Simulation summary

At the r2SCAN+rVV10 level, a surface N atom (bonded to 2 H and Si, and to Al of the adsorbate; donating an H bond to N; level with the adsorbate-free surface's top heavy atom; one of 2 alike) beside the adsorbed product of the step N-H* + AlCl3 → N-AlCl2* + HCl on β-Si$_{3}$N$_{4}$ (0001) facet functionalized with NH$_{2}$ at 6.0/nm² and NH at 6.0/nm² (coverage 0.67 × 10¹⁴ cm⁻²) (remark: the product may have lower forms) shows a bond distance R(N–H) of 1.02 Å, a bond distance R(N–Si) of 1.79 Å, an interatomic distance of the N-Al bond (substrate to adsorbate) of 2.18 Å and a d(H···N) of the donated H-bond of 2.21 Å.
According to r2SCAN+rVV10, an N atom (bonded to 3 H, and to Al of the surface) of intact adsorbed NH3 on bare (0001) surface of α-Al$_{2}$O$_{3}$ (coverage 0.73 × 10¹⁴ cm⁻²) has a bond distance R(N–H) of 1.02 Å, a N–Al(surf) bond length of 1.97 Å and a vertical distance above the highest heavy atom of the adsorbate-free surface of 2.3 Å.
At the r2SCAN+rVV10 level, an N atom (in C4H12NSi; bonded to H, C and Si, and to Hf of the surface) of reacted SiH2(NHtBu)2 (split into C4H12NSi (on Hf and O) and C4H10N (on Hf)) on bare monoclinic HfO2(-111) (coverage 0.76 per nm²) (remark: other products may be lower) shows a bond distance R(N–H) of 1.02 Å, a bond distance R(N–C) of 1.51 Å, a bond distance R(N–Si) of 1.77 Å, a N–Hf(surf) bond length of 2.48 Å and a vertical distance above the highest heavy atom of the adsorbate-free surface of 1.6 Å.
At the r2SCAN+rVV10 level, an N atom (in C6H19N2Si, which has no bond to the surface; bonded to H, 2 C and Si) of reacted SiMe2(NMe2)2 (turned into C6H19N2Si (with H from the slab, with no bond to the surface)) on Ru(0001)-(1×1)-H with H in all fcc hollows (coverage 0.99 × 10¹⁴ cm⁻²) (remark: other products may be lower) shows a bond distance R(N–H) of 1.05 Å, a bond distance R(N–C) of 1.49 Å, a bond distance R(N–Si) of 1.89 Å and a vertical distance above the highest heavy atom of the adsorbate-free surface of 3.5 Å.
According to r2SCAN+rVV10, an N atom (in a molecule with no bond to the surface; bonded to H, C and N; donating an H bond to O) of intact adsorbed 1,2,4-triazole on amorphous SiO$_{2}$ with 4.1 Si-CH$_{3}$ groups/nm² (coverage 0.69 × 10¹⁴ cm⁻²) (remark: one small patch, and a learned potential made the glass) has a bond distance R(N–H) of 1.01 Å, a bond distance R(N–C) of 1.34 Å, a N-N bond distance of 1.35 Å, a d(H···O) of the donated H-bond of 2.25 Å and a vertical distance above the highest heavy atom of the adsorbate-free surface of -3.6 Å.
At the r2SCAN+rVV10 level, an N atom (bonded to 2 H, and to 2 Mo of the surface) of intact adsorbed NH2 on bare Mo(110) (coverage 0.89 per nm²) shows a bond distance R(N–H) of 1.02 Å, a N–Mo(surf) bond length of 2.17 Å and a vertical distance above the highest heavy atom of the adsorbate-free surface of 1.8 Å.
At the r2SCAN+rVV10 level, an N atom (bonded to 2 H and N, and to Si of the surface) of intact adsorbed N2H4 on fluorine-passivated Si(100)-2×1 surface with a single F on every dimer atom (coverage 0.85 × 10¹⁴ cm⁻²) shows a bond distance R(N–H) of 1.02 Å, a N-N bond distance of 1.44 Å, a N–Si(surf) bond length of 2.09 Å and a vertical distance above the highest heavy atom of the adsorbate-free surface of -0.6 Å.
At the r2SCAN+rVV10 level, an N atom (bonded to H and 2 C, and to Al of the surface) of intact adsorbed HNMe2 on NiAl(110) (clean surface) (coverage 1.08 × 10¹⁴ cm⁻²) shows a bond distance R(N–H) of 1.02 Å, a bond distance R(N–C) of 1.48 Å, a N–Al(surf) bond length of 2.11 Å and a vertical distance above the highest heavy atom of the adsorbate-free surface of 2.4 Å.
At the r2SCAN+rVV10 level, a surface N atom (bonded to 2 H and Ga; accepting 2 H bonds from N, donating 2 H bonds to N; level with the surface's top heavy atom; one of 9 alike) of NH$_{2}$/NH$_{3}$-terminated GaN(0001) (3:1, one adsorbate on each top Ga atom) (remark: the slab has an unscreened polarization field) shows a bond distance R(N–H) of 1.02 Å, a bond distance R(N–Ga) of 1.92 Å, a minimum H-to-acceptor distance in H-bonds accepted from nitrogen donors of 2.04 Å and a H···N length of the shortest donated hydrogen bond of 2.27 Å.
At the r2SCAN+rVV10 level, a surface N atom (bonded to H and 3 Ti, and to Hf of the adsorbate; 0.1 Å above the adsorbate-free surface's top heavy atom; one of 2 alike) beside the adsorbed product of the step N-H* + HfCl4 → N-HfCl3* + HCl on TiN(111) with a complete NH monolayer at the would-be N positions (coverage 1.08 × 10¹⁴ cm⁻²) (remark: an idealized termination; the product may have lower forms) shows a bond distance R(N–H) of 1.02 Å, a N-Ti bond length (min) of 2.08 Å, a max. N-Ti bond distance of 2.17 Å and an interatomic distance of the N-Hf bond (substrate to adsorbate) of 2.29 Å.
According to r2SCAN+rVV10, a surface N atom (bonded to H and 3 Al; level with the adsorbate-free surface's top heavy atom) beside reacted acetic acid (split into C2H3O2 (on Al) and H (on N)) on AlN(10$\bar{1}$0) (clean surface) (coverage 1.08 × 10¹⁴ cm⁻²) (remark: other products may be lower) has a bond distance R(N–H) of 1.02 Å, a N-Al bond length (min) of 1.89 Å and a max. N-Al bond distance of 1.91 Å.